Computed values

MoNi2Si2 (P4/mbm) by DFT-PBEsol => D(E) averaged from about 0.4 eV below to about 0.4 eV above EF 0.262 states/eV per atom
ScCo (Pm-3m, #221), Ti on the Sc site, 1 in 16 by AM05 (remark: doubtful: the moment doesn't fit the electron count, so bands are partly filled on this k-mesh) => computed ε(lowest unoccupied) − ε(highest occupied) 0.000 eV
KCl2(010) slab (C2/m, #12), 8.6 Å film by TASK => EA 3.5 eV
Pd5Al3 (Pbam, #55), Cd on the Pd site (next to 6 Al and 7 Pd), 5% Cd by HISS => D(E) averaged from about 0.4 eV below to about 0.4 eV above EF 0.265 states/eV per atom
Sr2BiI(11-20) slab (R-3m, #166), 9.7 Å film by DFT-r2SCAN => E_surf 0.5 J m⁻²
Ru2PtNiAl4(110) slab (P4/mmm, #123), 6.4 Å film by DFT-HSE06 (remark: doubtful: it includes the strain energy of another functional's geometry) => E_surf 2.1 J m⁻²
strontium pyroniobate (C2/m, #12), neutral vacant Nb site, 33-atom cell by r2SCAN+D3(BJ) (remark: doubtful: the cell isn't fully relaxed) => net magnetic moment of the simulation cell (spin only) 3 μ_B, highest spin moment of any atom 0.747 μ_B
Hf4SiP (P4/mcc, #124), Zr on the Hf site, 1 in 16 by DFT-PBEsol => energy of substitution -0.1 eV